DFT results

According to vdW-DF-cx, the (11-20) surface of CsRbAuCl (space group R3m) (12.0 Å film) has a calculated minimum vertical band gap of 2.685 eV.